First-principles data

Formula; Space group; System; Theory; Surface energy per unit area [J m⁻²]
trigonal Al4Pr3Si6; P-3m1; (10-12)-oriented surface; r²SCAN; 0.84